DFT results

r2SCAN+rVV10 predicts that Tl4ThTe4 in C2/m has a distance to the next valence band of 0.16 eV.

DFT-r2SCAN predicts that BaZn(SO4)2 in P-3 has a distance to the next valence band of 0.00 eV.

r2SCAN+rVV10 predicts that SnAcCsS4 in P2_1/m, monoclinic has a distance to the next valence band of 0.22 eV.

DFT-r2SCAN gives TaLa2O4Cl3 in Pmmn, orthorhombic a distance to the next valence band of 0.00 eV.